BaO8V3 (space group P2_1/m); hybrid DFT (HSE06); theoretical E_g (direct) 3.00 eV
Ag2ZnGeTe4 (space group I-4); hybrid DFT (HSE06); theoretical E_g (direct) 0.90 eV
YAlO3 (space group Pnma); hybrid DFT (HSE06); theoretical E_g (direct) 7.46 eV; calculated density 5.37 g cm⁻³; signed distance to the hull of all other phases (positive above) 7 meV/atom; vs expt.: density = 5.37 g/cm³ (perovskite, single crystal)
Sc4C3 (space group I-43d); r2SCAN+rVV10; theoretical E_g (direct) 0.54 eV